Simulation summary

According to r2SCAN+rVV10, the (101) surface of non-polar orthorhombic (Pbcn) ZrO2 (with water at a chemical potential of -1.0 eV from a free molecule's energy at 0 K, lowest termination found) (remark: this method missed its lab check; the Pbcn crystal isn't quite a minimum) has a surface energy of 1.05 J/m².
At the r2SCAN+rVV10 level, the (101) surface of anatase (I41/amd) TiO2 (bare, lowest termination found) (remark: not checked against measurements) shows a surface energy of 0.86 J/m².
At the r2SCAN+rVV10 level, the (11-20) surface of wurtzite (P63mc) AlN (with water at a chemical potential of -1.5 eV from a free molecule's energy at 0 K, lowest termination found) (remark: this method missed its lab check) shows a surface energy of 0.28 J/m².
According to r2SCAN+rVV10, the (101) surface of tetragonal (P42/nmc) Hf0.5Zr0.5O2 (indexed on the primitive cell, bare, lowest termination found) (remark: not checked against measurements) has a surface energy of 1.51 J/m².
At the r2SCAN+rVV10 level, the (110) surface of tetragonal (P42/nmc) HfO2 (indexed on the primitive cell, with water at a chemical potential of -1.0 eV from a free molecule's energy at 0 K, lowest termination found) (remark: this method missed its lab check) shows a surface energy of 0.98 J/m².